DFT results

| Compound | Symmetry | Functional | Result |
|---|---|---|---|
| Fe5Co7Si4 | P-43m | DFT (r2SCAN) | atomic volume 10.9 Å3/atom |
| O3-NaVS2 | R-3m | r2SCAN+rVV10 | B0 66 GPa |